Calculated properties

the triiron aluminide (1 0 0) surface in #139 (6.0 Å thin film) was studied in DFT (PBEsol), where its electronic DOS in a window of about ±0.2 eV centered on the Fermi energy equals 0.911 states/eV per atom and its largest on-site spin moment equals 2.462 Bohr magnetons.
Within r2SCAN+SOC, a neutral C interstitial in TaTi2C2Si in P-3m1 (48-atom cell) is found to have an electronic DOS in a window of about ±0.4 eV centered on the Fermi energy of 0.266 states/eV per atom.
the Ti5AlSn2 (1 0 0) surface in #140 (10.5 Å thin film) was studied in r2SCAN meta-GGA, where its calculated band gap equals 0.00 eV.
Within optPBE-vdW, MnAu5Zn2 in #55 is found to have an electronic DOS in a window of about ±0.4 eV centered on the Fermi energy of 0.427 states/eV per atom, a spin polarisation in the vicinity of the Fermi level of -24.43 % and a largest on-site spin moment of 3.759 Bohr magnetons.
CdTe in P42/mnm was studied in vdW-DF-cx, where its calculated band gap equals 0.80 eV. Experiment gives CdTe (F-43m) a band gap of 1.49 eV (300 K).
Within DFT (PBEsol), substitutional Ga on the Zn site (GaZn) (site 2 of 2) in MgSnZn2O4 in #8 (1-in-8 replacement) is found to have a unit cell dimension a of 13.09 angstrom, a lattice parameter b of 3.261 angstrom, a unit-cell parameter c of 5.550 angstrom, an average nearest-neighbor distance at the 4-coordinate dopant site of 1.878 angstrom and a relative change in volume per atom of 9.007 %.
Within r2SCAN+D3(BJ), a freestanding sheet of YTeBr in #59 (2L) is found to have a cleaving energy of 0.22 J m⁻².
The (001) surface of ErTiGe in P4/nmm (7.6 Å film) was studied in r2SCAN+SOC, where its electronic DOS in a window of about ±0.2 eV centered on the Fermi energy equals 1.103 states/eV per atom, its largest on-site spin moment equals 2.518 Bohr magnetons and its maximum absolute local orbital moment equals 2.156 Bohr magnetons.
Within SevenNet-0 (machine-learned potential), the (110) surface of Fe4ZnGa in C2/m (7.0 Å film) (remark: doubtful) is found to have a specific surface energy of 0.86 J m⁻².
Within r2SCAN meta-GGA, the neutral W vacancy (VW) (site 1 of 2) in TiWN2 in #156 (32-site supercell, all Δμ = 0 relative to the elemental phases) is found to have a formation energy E_f of 0.70 eV.
the KLiO (0 1 0) surface in #64 (9.5 Å thin film) was studied in DFT (PBEsol), where its E_vac − E_CBM equals 2.07 eV.
PbSn3Te4 in #65 was studied in HSE06 hybrid DFT, where its calculated max. energy gap near EF equals 0.286 eV and its calculated energy gap between occupied and unoccupied states equals 0.286 eV.
the Ti6N2O (10-10) surface in #162 (17.8 Å thin film) was studied in r2SCAN+D3(BJ)-ATM, where its specific surface energy equals 3.09 J m⁻².
The neutral C vacancy (VC) (next to 4 Nb and 2 Ta) in HfTaNbC3 in #99 (48-site supercell, all Δμ = 0 relative to the elemental phases) was studied in DFT (PBEsol), where its formation energy E_f equals 0.29 eV.
Within DFT (PBEsol), the LaPtInGa2 (1 0 0) surface in #129 (4.4 Å thin film) is found to have a specific surface energy of 1.12 J m⁻².
Within HSE06 hybrid DFT, rhombohedral LaGaO3 in R-3c is found to have an electron effective mass m* of 0.48 m_e.